Simulation summary

| compound | space group | case | functional | remark | work function [eV] |
|---|---|---|---|---|---|
| BaCaZn | C2/m | (010) surface, 4.4 Å film | r2SCAN+SOC | - | 2.43 |
| NbMo4 | - | (010) slab, about 9 Å thick ({110} on the underlying cubic axes), with W for the outermost Mo | DFT (LDA) | - | 4.65 |
| CaY2Te3 | Immm | (010) surface plane, 12.2 Å film | DFT-r2SCAN | - | 2.79 |
| Mn4GeS8 | - | (001) slab, about 14 Å thick (on the ordered crystal's own axes), with Se for the outermost S | DFT-r2SCAN | doubtful | 4.62 |